Within PET-OMAD, anharmonic (SCPH), static frequency at 300 K, on a structure that the potential relaxed and DFT didn't, Y3NiZn3Ge2 (P-62m) (temperature: 300) is found to have a static SCPH frequency of the lowest zone-center optical mode at 300 K using an MLIP of 113 1/cm.

Within Boltzmann equation in r2SCAN, Ca4MnO5 (R-3m) (temperature: 300, grain: 50) is found to have an average relative linewidth ⟨Γ/ω⟩ at 300 K from the r2SCAN phonon Boltzmann equation of 3.15 % and a Wigner coherence term as a fraction of the total lattice thermal conductivity at 300 K (r2SCAN, Boltzmann transport) of 9.68 %.

Within r2SCAN meta-GGA, AgZnGaTe3 (C222_1) (carriers: holes, per-atom: 0.1) is found to have a superconducting Tc at 0.1 holes/atom (r2SCAN) of 0.0 K, a superconducting critical temperature Tc at a hole doping of 0.1 per atom (anisotropic theory, r2SCAN) of 0.0 K, a r2SCAN electron-phonon coupling constant λ at a doping of 0.1 holes per atom of 0.34 and a r2SCAN logarithmically averaged phonon energy ħω_log at a doping of 0.1 holes per atom of 6.7 meV.

Within Boltzmann equation in r2SCAN+D4, Ga2AlTe3 (C2/m) is found to have a Wigner coherence term as a fraction of the total lattice thermal conductivity at 300 K (r2SCAN, Boltzmann transport) of 1.00 %, an average lattice thermal conductivity at 300 K from the Boltzmann transport equation with r2SCAN of 5.72 W m-1 K-1, a mean phonon Γ/ω (r2SCAN+vdW, 300 K) of 0.8 %, a κ_lat along the lowest-conductivity axis (T = 300 K, BTE, r²SCAN) of 0.84 W m-1 K-1 and a lattice thermal conductivity anisotropy κ_max/κ_min at 300 K (dispersion-corrected r2SCAN) of 13.6.

Cu2Ga2Te3S (Fmm2) was studied in HSE06 hybrid DFT, where its theoretical energy gap equals 0.64 eV.

CuMn3Cl8 (C2/m) was studied in r2SCAN+rVV10, where its ΔHf equals -1.43 eV per atom.

Within r2SCAN, intrinsic part, bands filled at 300 K, NbSn (P6_3/mmc) is found to have a σSH (r2SCAN) of -265 ħ/e S/cm and an unconventional spin Hall conductivity (r²SCAN, spin polarisation along the spin flow) of 2 ħ/e S/cm.

Within r2SCAN meta-GGA, Ag2Au2In (C2/c) is found to have a bulk modulus B of 109 GPa.